First-principles data

Formula & Symmetry & System & Method & Result \\
\hline
tetragonal HfTi$_{4}$Zn$_{5}$ & P4/mmm & - & DFT-r2SCAN & near-Fermi-level density of states (DOS, window half-width ≈ 0.4 eV) 0.601 states/eV per atom \\
orthorhombic BaNi$_{2}$Si & Pmmn & (100) face, 8.0-Å-thick slab & DFT-PBEsol & workfunction 2.96 eV \\